r2SCAN+D4 gives RbNaSe (P4/nmm) a static ε$_r$ of 7.6. SevenNet-l3i5+D3(BJ) (machine-learned potential) predicts that AuAgS (P2$_1$/m, no. 11) (+1% biaxial strain in the (100) plane) has a total energy per atom referenced to zero strain of 0.852 meV per atom and an average in-plane stress (tensile positive) of 0.605 GPa. PBEsol predicts that In$_3$MgBa$_2$ (Cm, no. 8) (+0.75% biaxial strain in the (001) plane) has a minimum optical phonon frequency ω$_{min}$ at the Γ point (imaginary modes negative) of 57.62 cm-1. PBEsol+D3(BJ) predicts that AlGa$_2$InP$_4$ (P$\bar{4}$m2, no. 115) (-0.5% biaxial strain in the (001) plane) has a theoretical band gap E$_g$ of 1.39 eV. r2SCAN+D3(BJ)-ATM+SOC gives Ag$_2$CsI$_3$ (Immm, no. 71) an E$_f$ of -0.95 eV atom⁻¹. PBEsol predicts that Pb$_4$SrBaTe$_6$ (C2/m, no. 12) has a compression modulus of 40 GPa. LDA predicts that GaAlPSb (Pmc2$_1$, no. 26) has a volume of 23.7 Å³/atom. HSE06 predicts that Pb$_2$Au$_2$LiNaTe$_4$ (P2, no. 3) (-1% uniaxial strain along [100]) has a longest Te bond length in the first coordination shell of 2.589 angstrom and an average transverse strain of 0.412 %. r2SCAN gives LiAuP2 (C2/m) a hole effective mass m$_h$* harmonically averaged over directions of 0.291 m_e. HSE06 gives Ir$_2$TaTi$_5$ (P$\bar{4}$m2, no. 115) an electronic DOS in a window of about ±0.2 eV centered on the Fermi energy of 0.751 states/eV per atom. r2SCAN predicts that Zr$_2$V (P6/mmm, no. 191) has a volume of 19.8 Å³/atom. HSE06 predicts that MgHfIr2 (Fm-3m) (remark: without LO-TO splitting) has a highest-frequency Γ mode without LO–TO splitting of 315 cm-1.